First-principles data

Crystal  Symmetry  Method  Remark  Result
Ca23CuF48  Cmmm, no. 65  HSE06  the magnetic order is undecided  maximum on-site magnetic moment 0.84 μ_B; μ_0M 0.01 T
FeTa2S6  P-31m, no. 162  r2SCAN  the magnetic order is undecided  maximum on-site magnetic moment 3.53 μ_B; μ_0M 0.00 T; abs(P(E_F)) 0.00 %; energy gain of the FM state over the most stable alternative spin configuration -1 meV per magnetic atom
La2Mn2Ge2N  C2/m, no. 12  r2SCAN  -  maximum on-site magnetic moment 3.12 μ_B; μ_0M 0.00 T; abs(P(E_F)) 0.00 %; energy gain of the FM state over the most stable alternative spin configuration -150 meV per magnetic atom
Ag(NO3)2  C2/c  r²SCAN+D4  -  maximum on-site magnetic moment 0.35 μ_B; μ_0M 0.00 T; energy gain of the FM state over the most stable alternative spin configuration -41 meV per magnetic atom
MnCoGa  P3m1, no. 156  r2SCAN  the magnetic order is undecided  maximum on-site magnetic moment 3.29 μ_B; μ_0M 0.33 T; abs(P(E_F)) 63 %; energy gain of the FM state over the most stable alternative spin configuration -17 meV per magnetic atom
In11CrMo12O48  Cmmm, no. 65  r²SCAN+U  the magnetic order is undecided  maximum on-site magnetic moment 2.46 μ_B; μ_0M 0.20 T; energy gain of the FM state over the most stable alternative spin configuration 0.0 meV per magnetic atom
RbBa7Ru16O48  P-31m, no. 162  r2SCAN  -  maximum on-site magnetic moment 1.35 μ_B; μ_0M 0.00 T; abs(P(E_F)) 0.00 %
Zn16Ge8Si7BN32  P1, no. 1  r²SCANh  the magnetic order is undecided  maximum on-site magnetic moment 0.29 μ_B; μ_0M 0.02 T